formula	space group	case	theory	remark	result
β-tungstia	Pbcn	uniaxial [001] strain of +2.4%	DFT-HSE06	doubtful	hole mass (harmonic mean over directions) 1.604 m_e
Na₂LiSbSe₄	I4̄	-	TASK	-	hole mass (harmonic mean over directions) 2.720 m_e; median energy of the optical transitions 6.246 eV
y-YPS	-	+6.75% shear, axes [001] and [010]	DFT-PBEsol	-	hole mass (harmonic mean over directions) 4.545 m_e; energy relative to the unstrained cell 14.26 meV/atom; shear stress 5.253 GPa
C2H8ClN5O	P-1	-4.5% uniaxial strain along [001], other dimensions held	rVV10	doubtful	hole mass (harmonic mean over directions) 3.780 m_e
Pb₂MgS₃	Amm2	-	DFT-r2SCAN	-	hole mass (harmonic mean over directions) 0.269 m_e
Br₃F	Cmc2₁	at a pressure of 6 GPa	DFT (LDA)	-	hole mass (harmonic mean over directions) 1.302 m_e
gallium antimonate (GaSbO₄)	Pnc2	-	MS2	doubtful	hole mass (harmonic mean over directions) 1.669 m_e
CaB₂O₃F₂	P31m	keeping the SrB₂O₃F₂ lattice	TASK	doubtful	hole mass (harmonic mean over directions) 1.948 m_e
LiHg2AlSe4	I-4	-	vdW-DF3-opt2	-	hole mass (harmonic mean over directions) 0.308 m_e
Cd₅Mg₂Se₇	R3m	-	DFT-PBEsol	-	hole mass (harmonic mean over directions) 0.274 m_e
carbon bisulfide (CS₂)	R3̄c	-	TASK	-	hole mass (harmonic mean over directions) 2.764 m_e
Cd₃BeS₂Te₂	Pm	(001) biaxial strain, ε = +1.5%	DFT-r2SCAN	-	hole mass (harmonic mean over directions) 0.300 m_e; energy relative to the unstrained cell 3.135 meV/atom; mean in-plane stress, positive in tension 1.362 GPa
CaPb₂Te₃	P3̄m1	-	GLLB-SC	-	hole mass (harmonic mean over directions) 0.249 m_e
C₁₃H₁₀N₄Te₅	C2	-	r²SCAN+D3(BJ)-ATM	-	hole mass (harmonic mean over directions) 1.238 m_e
SrCaSnPbTe₄	P2/m	uniaxial [010] strain of +1%	DFT-r2SCAN	-	hole mass (harmonic mean over directions) 0.299 m_e
C₄H₅N₃O₅	P1̄	(001) biaxial strain, ε = -3.6%	HSE06+D3(BJ)	doubtful	hole mass (harmonic mean over directions) 5.692 m_e